{"formula": "Ir3TiLa2Si4", "sg": "P-4m2, tetragonal", "xc": "DFT-r2SCAN", "volume [Å³ per atom]": 18.2}
{"formula": "LiBa2AlC4N8", "sg": "P212121, orthorhombic", "xc": "DFT-r2SCAN", "volume [Å³ per atom]": 15.1}
{"formula": "GaAgI2Br2", "sg": "P1, triclinic", "xc": "r²SCAN+rVV10", "volume [Å³ per atom]": 34.9}
{"formula": "V2ZnC", "sg": "R3m", "xc": "DFT-r2SCAN", "volume [Å³ per atom]": 11.8}